DFT results

compound; system; theory; remark; stable charge with the Fermi level at the VBM of Si [e]; stable charge with the Fermi level at the CBM of Si [e]
N on O's site near the interface of SiO2 on Si(001); 1.3 Å from interface 2 in a-SiO2, coordinated by 2 Si; HISS; "one site in one model; shallow levels aren't counted; includes a wider rearrangement of the stack"; 0.00; -1
Si vacancy with added 2 H near the interface of HfO2 on Si(001); 3.1 Å deep in Si, interface 1, top HfO2/Si(001) interface; TASK; "one site in one model; shallow levels aren't counted"; 0.00; -1
N on Si's site near the interface of Si2N2O on Si(001); 3.9 Å into the Si from interface 1; TASK; "one site in one model; shallow levels aren't counted"; 0.00; -1